Simulation summary

We ran PBE on VFe₂Co (Fm3̄m, no. 225) and found that its calculated band gap is 0.00 eV.
We ran r²SCAN on Ni2As (P-62m) and found that its volume is 12.2 Å³ per atom.
We ran r2SCAN+rVV10 on TiCl₃ (C2/m, no. 12) and found that its density is 2.47 g/cm³, its energy above competing phases is 113 meV/atom and its cohesive energy is 4.08 eV/atom. As measured, TiCl3 (hexagonal) has a density of 2.64 g/cm³ (298 K). As measured, TiCl3 (phase not stated) has a cohesive energy of 3.93 eV per atom (heats of formation).
We ran r²SCAN on LaVGe (P4/nmm, no. 129) and found that its density is 6.15 g/cm³, its cohesive energy is 4.72 eV/atom and its states at Fermi level is 0.303 per eV per atom.
When Pb₃Cr₂(PO₄)₄ (P2₁/c, no. 14) is calculated with r2SCAN+U, the largest atomic moment is 2.43 μB, the magnetisation is 0.00 T and the lead of parallel spins over the best other order is -2 meV per magnetic atom.
When Mn₃Ni₃SbAs₂ (I4̄m2, no. 119) is calculated with r²SCAN, the density is 7.30 g/cm³, the energy above competing phases is 14 meV/atom, the cohesive energy is 3.94 eV/atom and the states at Fermi level is 0.29 per eV per atom.
We ran r²SCAN on HfVO₄ (Imma, no. 74) and found that its calculated least direct gap is 0.64 eV.
We ran r²SCAN on UNi₄B (P6/mmm, no. 191) and found that its formation energy is -0.34 eV per atom.